Simulation summary

reaction RuCl2(CO)3* → RuCl2(CO)2* + CO* on Ru/Si-terminated CsCl-type RuSi(110) precovered with 4.1 I per nm², cell cross-section 0.97 nm^2 / r2SCAN+rVV10//rev-vdW-DF2 (remark: the same calculation in rev-vdW-DF2 missed its lab check on clean surfaces' barriers; it binds differently on the clean surface) / ΔE_TS relative to the clean surface (gas-phase reference for both): 2.66 eV
the reaction H2* → 2 H* on Si-terminated tetragonal WSi2(112) precovered with 9.6 Cl per nm², 1.24 nm² cell / RPBE//rev-vdW-DF2 (remark: the barrier may be far too high, as the path may not begin at the reactant's lowest pose; the saddle has no imaginary mode on a rigid slab; the surface itself rearranges; counts from the reactant's rearranged layer; the search may have missed a lower arrangement of the layer; may include a further rebuilding of the surface; DFT didn't follow the whole path; it binds differently on the clean surface) / ΔE_TS relative to the clean surface (gas-phase reference for both): 0.20 eV
reaction Ti(N(CH3)2)4* → Ti(CH3NCH2)(N(CH3)2)3* + H* on Si-terminated C54-TiSi2(111) precovered with 8.8 Si per nm², cell cross-section 1.82 nm^2 / r2SCAN+rVV10//rev-vdW-DF2 (remark: the same calculation in rev-vdW-DF2 missed its lab check on clean surfaces' barriers; the search may have missed a lower arrangement of the layer; the clean surface was searched harder than the layer; it binds differently on the clean surface) / ΔE_TS relative to the clean surface (gas-phase reference for both): 0.00 eV
the reaction HCOOH* → CHOH* + O* on Rh(111) precovered with 1.9 acac per nm², 1.57 nm² cell, acac: acetylacetonate / rev-vdW-DF2 (remark: this method missed its lab check on clean surfaces' barriers; the barrier may be too high, as the path starts above the reactants' lowest state; the clean surface's value is doubtful; the clean surface's cell may differ in width) / ΔE_TS relative to the clean surface (gas-phase reference for both): 0.02 eV
SiH2Cl2* dissociation to SiHCl2* + H* on the (10-12) face of Si-terminated NbSi2 carrying 3.9 N(CH3)2 per nm², cell cross-section 1.53 nm^2 / rev-vdW-DF2 (remark: this method missed its lab check on clean surfaces' barriers; the surface itself rearranges; the layer rearranges into a higher form than its reference, and a lower one may exist; getting through the layer probably has a higher barrier; it binds differently on the clean surface) / ΔE_TS relative to the clean surface (gas-phase reference for both): 0.69 eV
the reaction MoO2(acac)2* + O* → MoO2(CH3C(O)CC(CH3)O)(acac)* + OH* on Mo(110) precovered with 9.1 O per nm², 1.75 nm² cell, acac: acetylacetonate / rev-vdW-DF2 (remark: this method missed its lab check on clean surfaces' barriers; the clean surface's cell may differ in width) / ΔE_TS relative to the clean surface (gas-phase reference for both): 1.86 eV
reaction AlH3(N(CH3)3)* → AlH2(N(CH3)3)* + H* on Al-terminated RuAl(100) precovered with 2.5 (EtCp) per nm², cell cross-section 1.61 nm^2 / optB88-vdW//rev-vdW-DF2 (remark: the same calculation in rev-vdW-DF2 missed its lab check on clean surfaces' barriers; the layer rearranges into a higher form than its reference, and a lower one may exist; the search may have missed a lower arrangement of the layer; the clean surface's cell may differ in width) / ΔE_TS relative to the clean surface (gas-phase reference for both): 1.06 eV
reaction Ru(C2H5)Cp(CO)2* → Ru(C2H5)Cp(CO)* + CO* on Ru(10-15) precovered with 1.8 (Cp) per nm², cell cross-section 1.69 nm^2 / optB88-vdW//rev-vdW-DF2 (remark: the same calculation in rev-vdW-DF2 missed its lab check on clean surfaces' barriers; it binds differently on the clean surface) / ΔE_TS relative to the clean surface (gas-phase reference for both): -0.02 eV
the reaction AlH3(N(CH3)3)* → AlH2(N(CH3)3)* + H* on Al/Ni-terminated NiAl(110) precovered with 0.6 iPr-amd per nm², 1.64 nm² cell, iPr-amd: N,N'-diisopropylacetamidinate / rev-vdW-DF2 (remark: this method missed its lab check on clean surfaces' barriers; the clean surface's cell may differ in width) / ΔE_TS relative to the clean surface (gas-phase reference for both): 0.03 eV
surface reaction MoI4_ad → MoI3_ad + I_ad on Si-terminated Mo3Si(110) in the presence of 7.4 coadsorbed Cl per nm², cell cross-section 1.35 nm^2 / RPBE//rev-vdW-DF2 (remark: the layer rearranges into a higher form than its reference, and a lower one may exist; it binds differently on the clean surface) / ΔE_TS relative to the clean surface (gas-phase reference for both): 2.61 eV
the reaction Al(CH3CH(CH2)CH3)3* → Al(CH3CH(CH2)CH3)2* + CH3CH(CH2)CH3* on Al/Sc-terminated Al3Sc(111) precovered with 5.4 I per nm², 2.03 nm² cell / r2SCAN+rVV10//rev-vdW-DF2 (remark: the same calculation in rev-vdW-DF2 missed its lab check on clean surfaces' barriers; the saddle has no imaginary mode on a rigid slab; it binds differently on the clean surface) / ΔE_TS relative to the clean surface (gas-phase reference for both): 1.45 eV
reaction Ir(C2H4)2(acac)* → Ir(C2H4)(acac)* + C2H4* on Ir(111) precovered with 5.6 CO per nm², 1.61 nm² cell, acac: acetylacetonate / RPBE//rev-vdW-DF2 (remark: it binds differently on the clean surface; the clean surface's value is doubtful) / ΔE_TS relative to the clean surface (gas-phase reference for both): 2.03 eV
bond scission in Si3H8* to give SiH3SiH2* and SiH3* on the CoSi(100) slab terminated by Co and Si and precovered with silicon at 13.7 atoms/nm², cell cross-section 1.17 nm^2 / optB88-vdW//rev-vdW-DF2 (remark: the same calculation in rev-vdW-DF2 missed its lab check on clean surfaces' barriers; it binds differently on the clean surface) / ΔE_TS relative to the clean surface (gas-phase reference for both): 3.20 eV
reaction NiCp2* → Ni(cyclo[CCHCHCHCH])(Cp)* + H* on Ni/Si-terminated NiSi(111) precovered with 2.6 N(CH3)2 per nm², cell cross-section 1.54 nm^2 / RPBE//rev-vdW-DF2 / ΔE_TS relative to the clean surface (gas-phase reference for both): 1.11 eV
HCl* → Cl* + H* on Al-terminated Al3Ta(110) with 9.3 C/nm² precoverage, cell cross-section 1.4 nm^2 / r2SCAN+rVV10//rev-vdW-DF2 (remark: the same calculation in rev-vdW-DF2 missed its lab check on clean surfaces' barriers; the layer has a lower arrangement that the search missed; the barrier may be far too high, as the path may not begin at the reactant's lowest pose; the surface itself rearranges; the layer rearranges into a higher form than its reference, and a lower one may exist; the search may have missed a lower arrangement of the layer; may include a further rebuilding of the surface) / ΔE_TS relative to the clean surface (gas-phase reference for both): 0.00 eV
reaction IrF2* + H* → IrF* + HF* on Si-terminated IrSi(011) (axes b < a < c) precovered with 10.2 F per nm², cell cross-section 1.57 nm^2 / RPBE//rev-vdW-DF2 (remark: the layer has a lower arrangement that the search missed; the surface itself rearranges; the search may have missed a lower arrangement of the layer; may include a further rebuilding of the surface; the clean surface's value is doubtful) / ΔE_TS relative to the clean surface (gas-phase reference for both): 1.96 eV
reaction Si3H8* → SiH3SiH2SiH2* + H* on Si-terminated tetragonal MoSi2(112) precovered with 3.6 (Cp) per nm², cell cross-section 1.65 nm^2 / optB88-vdW//rev-vdW-DF2 (remark: the same calculation in rev-vdW-DF2 missed its lab check on clean surfaces' barriers; the layer rearranges into a higher form than its reference, and a lower one may exist; the search may have missed a lower arrangement of the layer; the clean surface's cell may differ in width; it binds differently on the clean surface) / ΔE_TS relative to the clean surface (gas-phase reference for both): 0.86 eV
reaction Si3H8* → SiH3SiH2SiH2* + H* on Si-terminated PtSi(011) (axes b < a < c) precovered with 4.4 PF3 per nm², cell cross-section 1.58 nm^2 / rev-vdW-DF2 (remark: this method missed its lab check on clean surfaces' barriers; the layer has a lower arrangement that the search missed; the search may have missed a lower arrangement of the layer; the clean surface was searched harder than the layer; the saddle is mainly another motion than the bond's breaking; it binds differently on the clean surface) / ΔE_TS relative to the clean surface (gas-phase reference for both): 0.18 eV
the reaction CoCp(CO)2* → Co(cyclo[CCHCHCHCH])(CO)2* + H* on Si-terminated CoSi2(111) precovered with 6.1 I per nm², 1.49 nm² cell / rev-vdW-DF2 (remark: this method missed its lab check on clean surfaces' barriers; the layer rearranges into a higher form than its reference, and a lower one may exist; the search may have missed a lower arrangement of the layer; it binds differently on the clean surface) / ΔE_TS relative to the clean surface (gas-phase reference for both): 1.93 eV
decomposition of Al(CH3)2Cl* to Al(CH3)2* + Cl* over Al/Ir-terminated IrAl(110) in the presence of preadsorbed atomic fluorine (9.8 atoms/nm²), cell cross-section 1.02 nm^2 / optB88-vdW//rev-vdW-DF2 (remark: the same calculation in rev-vdW-DF2 missed its lab check on clean surfaces' barriers; the layer has a lower arrangement that the search missed; the saddle has no imaginary mode on a rigid slab; the surface itself rearranges; the layer rearranges into a higher form than its reference, and a lower one may exist; the search may have missed a lower arrangement of the layer; may include a further rebuilding of the surface; it binds differently on the clean surface; the clean surface's value is doubtful) / ΔE_TS relative to the clean surface (gas-phase reference for both): -1.08 eV